Computed values

Crystal  Case  Method  Remark  Result
the reaction C2H5* → CH3CH* + H* on N/Ti-terminated TiN(100)  -  r2SCAN+rVV10//rev-vdW-DF2  the same calculation in rev-vdW-DF2 missed its lab check  activation barrier from the adsorbed reactant 2.10 eV
amorphous ternary oxide containing indium and zinc in a mole ratio of 1 to 1  In atom (neighbours O at 2.05, 2.09, 2.14, 2.18 and 2.32 Å; nearest metal Zn at 2.99 Å; 2.54 Å from the defect) at an O vacancy (charge +2; the missing O was bonded to 3 In and 1 Zn; nearest metals Zn at 2.1 Å, In at 2.2 Å, In at 2.5 Å, In at 2.7 Å and Zn at 3.4 Å)  LAK ΔSCF on r2SCAN geometries  not checked against measurements; a learned potential made the glass; without the cell's charged background, about 0.2 eV higher per unit of positive charge  core-level In 3d binding-energy shift (relative to its element's mean in the defect-free film) 0.35 eV
hydroxylated low-cristobalite SiO₂(101) with 4.9 non-geminal silanols per nm², after 3.7 HCl per nm² have adsorbed  surface area of 1.63 nm² per cell  r2SCAN+rVV10  -  shift of the vacuum level from the unmodified surface (against the potential deep in the slab) 1.03 eV
Rh(111) (clean surface)  surface Rh atom (bonded to H and 9 Rh; level with the adsorbate-free surface's top heavy atom; one of 2 alike) beside reacted HCOOH (split into CHO2 (on Rh) and H (on Rh)), surface coverage 1.01 nm⁻²  PBEsol ΔSCF on r2SCAN+rVV10 geometries  other products may be lower  core-level Rh 3d5/2 binding energy (from the Fermi level, calibrated to one measured line) 306.72 eV; core-level Rh 3d5/2 binding-energy shift (relative to the substrate's own line) -0.49 eV
bare monoclinic HfO2(-111)  ordered monolayer of the alcohol C12H26O (R-OH → RO* + H*, R = dodecyl, H* on a surface anion), 4.58 molecules per nm², 2 per cell  rev-vdW-DF2  protons moved, so the layer isn't quite the equation's product  number of gauche bonds in the tails 0 per cell; mean number of bonds to the surface 1 per molecule; mean bond length from the molecule's O to the surface's Hf 2.17 Å
gas-phase dissociation Ni(CO)3(py) → Ni(CO)2(py) + CO  py: pyridine  r2SCAN-D4//ωB97X-D3(BJ)  not checked against measurements  bond dissociation energy at 0 K 1.35 eV
gas-phase reaction Si(iBu)4 → SiH(iBu)3 + Me2C=CH2  -  transition-state theory on ωB97M-V//PBE0-D3(BJ)  not checked against measurements  log10 of the high-pressure rate constant in s⁻¹ (200 °C) -23.2; log10 of the high-pressure rate constant in s⁻¹ (300 °C) -16.6; log10 of the high-pressure rate constant in s⁻¹ (400 °C) -12.0
antipolar orthorhombic (Pbca) HfO₂ co-doped with 12.5 cat.% Lu and 12.5 cat.% Nb  no applied stress, one SQS realization with cell contents Hf₂₄Lu₄Nb₄O₆₄  DFT (LDA)  not checked against measurements  energy relative to the polar Pca21 phase -16.7 meV per formula unit